Simulation summary

[r2SCAN+rVV10] RbLu3O5 (space group #160): crystallographic density D_x = 8.79 g cm⁻³, cohesive energy of the solid = 6.62 eV per atom